Calculated properties

## bare Cu(111), reaction [C8H17S]* + RuO4 → [C8H17S]ORuO3* at a full inhibitor layer of 1-octanethiol (bound by OctSH → C8H17S* + ½ H2; 6.1 per nm²), 1.48 nm² cell
rev-vdW-DF2//r2SCAN+rVV10 results
remark: not checked against measurements; from a constrained structure, not a true saddle; the top may be a constrained point on the way into the layer
apparent activation energy relative to the separated reactants: 1.81 eV

## bare (100) face of TiN, reaction [CH3S]* + Mo(CO)6 → [CH3S]Mo(CO)5* + CO at a full inhibitor layer of methanethiol (bound by MeSH → CH3S* + ½ H2; 6.2 per nm²), 1.78 nm² periodic slab model
r2SCAN+rVV10 results
remark: not checked against measurements; from a constrained structure, not a true saddle
apparent activation energy relative to the separated reactants: 1.27 eV
activation energy from the adsorbed state: 1.69 eV

## disordered RuO₂/Ru(0001) with 3.8 OH nm⁻², a stand-in for ruthenium's native oxide, reaction [C4H9S]* + HfCl4 → Cl* + [C4H9S]HfCl3 at a full inhibitor layer of butanethiol (bound by BuSH + OH* → C4H9S* + H2O; 3.8 per nm²), 1.57 nm² periodic slab model
rev-vdW-DF2//r2SCAN+rVV10 results
remark: not checked against measurements; from a constrained structure, not a true saddle; its electronic state is in doubt; one patch of a glass that a learned potential made
apparent activation energy relative to the separated reactants: 0.17 eV
activation energy from the adsorbed state: 1.24 eV

## clean Ru(0001) surface, reaction Ru(C6H6)(chd) → Ru(chd)* + C6H6* (Ru(C6H6)(chd) = (benzene)(1,3-cyclohexadiene)ruthenium) at a full inhibitor layer of aniline (bound by aniline → C6H6N* + ½ H2; 1.9 per nm²), 1.57 nm² periodic slab model
optB88-vdW//r2SCAN+rVV10 results
remark: not checked against measurements; a higher saddle may lie on the way; from a constrained structure, not a true saddle; the inhibitors move aside, over an unknown barrier; the top may be a constrained point on the way into the layer
apparent activation energy relative to the separated reactants: -0.12 eV
change in transition-state energy on inhibition, inhibited minus uninhibited, most favourable site on each surface: 2.27 eV

## wurtzite-type CoO(0001) surface with a bridging OH coverage of 5.7 nm⁻² (model of the native oxide of Co), reaction Mo(cht)(CO)3 → Mo(cht)(CO)2* + CO (Mo(cht)(CO)3 = tricarbonyl(cycloheptatriene)molybdenum), 1.40 nm² periodic slab model
optB88-vdW//r2SCAN+rVV10 results
remark: r2SCAN+rVV10 missed its lab check on barriers; an approximate top, which may be no true saddle; the saddle may be that of another motion; this method nearly closes the oxide's gap
apparent activation energy relative to the separated reactants: -0.67 eV

## bare NiSi(010), in the setting Pnma, whose b is the shortest axis, reaction Ru(EtCp)2 → Ru(EtCp)* + EtCp* (Ru(EtCp)2 = bis(ethylcyclopentadienyl)ruthenium) at a full inhibitor layer of aniline (bound by aniline → C6H6N* + H*; 2.7 per nm²), less one molecule per cell,, 1.13 nm² cell
rev-vdW-DF2//r2SCAN+rVV10 results
remark: not checked against measurements; from a constrained structure, not a true saddle; the slab has a lower form
apparent activation energy relative to the separated reactants: 0.25 eV
change in transition-state energy on inhibition, inhibited minus uninhibited, most favourable site on each surface: 1.76 eV

## clean W(110) surface, reaction Mo(NMe2)4 → Mo(NMe2)3* + NMe2* (Mo(NMe2)4 = tetrakis(dimethylamido)molybdenum) at a full inhibitor layer of butanethiol (bound by BuSH → C4H9S* + ½ H2; 6.1 per nm²), 1.48 nm² periodic slab model
optB88-vdW//r2SCAN+rVV10 results
remark: not checked against measurements; a surface atom is drawn up, over an unknown barrier; from a constrained structure, not a true saddle
apparent activation energy relative to the separated reactants: 8.28 eV
activation energy from the adsorbed state: 8.90 eV
change in transition-state energy on inhibition, inhibited minus uninhibited, most favourable site on each surface: 12.45 eV

## amorphous SiO2 with 4.1 OH per nm², reaction O-[C3H9Si]* + Si(NCO)4 → O-Si(NCO)3* + [C3H9Si]NCO at a full inhibitor layer of (dimethylamino)trimethylsilane (bound by SiMe3(NMe2) + H* → SiC3H9* + C2H7N; 2.8 per nm²), 1.45 nm² cell
ωB97M-V//r2SCAN+rVV10 results
remark: not checked against measurements; an unconfirmed saddle; one patch of a glass that a learned potential made; the slab has a lower form
apparent activation energy relative to the separated reactants: 1.60 eV
activation energy from the adsorbed state: 2.47 eV

## amorphous HfO2 with 6.7 OH per nm², carrying the product of Ru(tmm)(CO)3 → Ru(tmm)(CO)2* + CO, reaction Ru(tmm)(CO)2* + H2 → Ru(tmm)(CO)2(H2) (which leaves the surface), 1.19 nm² cell
HSE06-D3(BJ)//r2SCAN+rVV10 results
remark: not checked against measurements; one patch of a glass that a learned potential made; the reference surface relaxed to a lower form
apparent activation energy relative to the separated reactants: 0.50 eV
reaction energy with the products still adsorbed, referenced to the separated reactants: -0.21 eV
reaction energy to the fully separated products, referenced to the separated reactants: 0.61 eV
product desorption energy: 0.83 eV

## bare Si-Co-Si-terminated CoSi₂(111) surface, reaction [C6H5N]H* + Hf(NMe2)4 → [C6H5N]Hf(NMe2)3* + HNMe2 (Hf(NMe2)4 = tetrakis(dimethylamido)hafnium) at a full inhibitor layer of aniline (bound by aniline → C6H6N* + H*; 3.6 per nm²), 1.10 nm² periodic slab model
rev-vdW-DF2//r2SCAN+rVV10 results
remark: not checked against measurements; from a constrained structure, not a true saddle
apparent activation energy relative to the separated reactants: 4.99 eV
activation energy from the adsorbed state: 5.63 eV

## bare Co(0001), reaction C4H9S* + H2 → BuSH + H* at a full inhibitor layer of butanethiol (bound by BuSH → C4H9S* + ½ H2; 6.1 per nm²), 1.47 nm² cell
rev-vdW-DF2//r2SCAN+rVV10 results
remark: r2SCAN+rVV10 missed its lab check on layers' densities and losses; a higher saddle may lie on the way; a lower path may exist; the saddle may be that of another motion
apparent activation energy relative to the separated reactants: 1.09 eV
largest Ea from a path minimum: 0.68 eV

## bare cubic TaN(100), distorted, reaction Ta(NMe2)5 → Ta(NMe2)4* + NMe2* (Ta(NMe2)5 = pentakis(dimethylamido)tantalum), 1.54 nm² periodic slab model
r2SCAN+rVV10 results
remark: this method missed its lab check on barriers; a higher saddle may lie on the way; a structure isn't fully relaxed; the ideal slab's distortion is peculiar to this cell; the saddle covers only part of the step; the saddle may be that of another motion
apparent activation energy relative to the separated reactants: -2.73 eV
largest Ea from a path minimum: 2.16 eV

## a-Si₃N₄ surface bearing 4.3 NH₂ groups and 4.3 NH groups per nm², reaction C11H19O2* + H2O → Hthd + OH* at a full inhibitor layer of 2,2,6,6-tetramethyl-3,5-heptanedione (enol) (bound by Hthd + NH2* → C11H19O2* + NH3; 1.7 per nm²), 1.16 nm² periodic slab model
ωB97M-V//r2SCAN+rVV10 results
remark: r2SCAN+rVV10 missed its lab check on layers' densities and losses; its edge-sharing tetrahedra may be unusually reactive; one patch of a glass that a learned potential made; the slab has a lower form
apparent activation energy relative to the separated reactants: 0.85 eV
reaction energy to the fully separated products, referenced to the separated reactants: 0.35 eV

## amorphous Al2O3 with 7.2 OH per nm², reaction O-H* + MoCl5 → O-MoCl4* + HCl at a full inhibitor layer of pinacolborane (bound by HBpin + H* → BC6H12O2* + H2; 2.7 per nm²), less one molecule per cell,, 1.11 nm² cell
rev-vdW-DF2//r2SCAN+rVV10 results
remark: not checked against measurements; one patch of a glass that a learned potential made; the slab has a lower form
apparent activation energy relative to the separated reactants: 0.03 eV
activation energy from the adsorbed state: 1.10 eV
change in transition-state energy on inhibition, inhibited minus uninhibited, most favourable site on each surface: 1.04 eV
reaction energy with the products still adsorbed, referenced to the separated reactants: -0.80 eV
reaction energy to the fully separated products, referenced to the separated reactants: -1.08 eV

## bare Rh(111), reaction RuO4 → RuO3* + O*, 0.99 nm² cell
RPBE//r2SCAN+rVV10 results
remark: r2SCAN+rVV10 missed its lab check on barriers; a higher saddle may lie on the way; a lower path may exist; its electronic state is in doubt; r2SCAN+rVV10's magnetism here may be an artefact
apparent activation energy relative to the separated reactants: -0.97 eV

## amorphous MoO₃ with 4.1 OH/nm² (model of the native oxide on Mo), reaction Ru(tmm)(CO)3 → Ru(tmm)(CO)2* + CO (Ru(tmm)(CO)3 = tricarbonyl(trimethylenemethane)ruthenium) at a full inhibitor layer of aniline (bound by aniline + OH* → C6H6N* + H2O; 2.7 per nm²), less one molecule per cell,, 1.46 nm² periodic slab model
optB88-vdW//r2SCAN+rVV10 results
remark: not checked against measurements; from a constrained structure, not a true saddle; one patch of a glass that a learned potential made
apparent activation energy relative to the separated reactants: 0.78 eV
activation energy from the adsorbed state: 2.00 eV
change in transition-state energy on inhibition, inhibited minus uninhibited, most favourable site on each surface: 0.30 eV

## hydroxylated hexagonal La2O3(0001), with 10.0 OH per nm², reaction O-H* + Hf(NMe2)4 → O-Hf(NMe2)3* + HNMe2 (Hf(NMe2)4 = tetrakis(dimethylamido)hafnium) at a full inhibitor layer of butanethiol (bound by BuSH + OH* → C4H9S* + H2O; 5.8 per nm²), 1.20 nm² cell
r2SCAN+rVV10 results
remark: not checked against measurements; from a constrained structure, not a true saddle; the slab has a lower form; the surface has many forms, and lower ones may exist
apparent activation energy relative to the separated reactants: 10.18 eV
activation energy from the adsorbed state: 10.81 eV
change in transition-state energy on inhibition, inhibited minus uninhibited, most favourable site on each surface: 11.91 eV

## amorphous WO3 with 4.1 OH per nm² (a model of tungsten's native oxide), reaction C6H11* + H2 → C6H12 + H* at a full inhibitor layer of 3-hexyne (bound by hexyne + H* → C6H11*; 2.7 per nm²), 1.46 nm² cell
ωB97M-V//r2SCAN+rVV10 results
remark: r2SCAN+rVV10 missed its lab check on layers' densities and losses; an approximate top, which may be no true saddle; one patch of a glass that a learned potential made
apparent activation energy relative to the separated reactants: 2.58 eV

## hydroxylated m-ZrO₂(1̄11) surface (bridging OH density 4.5 nm⁻²) with the adsorbed O-MoOF₃* formed by O-H* + MoOF₄ → O-MoOF₃* + HF, reaction MoOF3* + H2 → MoHOF2* + HF, 1.33 nm² periodic slab model
rev-vdW-DF2//r2SCAN+rVV10 results
remark: not checked against measurements; the saddle may be that of another motion
apparent activation energy relative to the separated reactants: 1.15 eV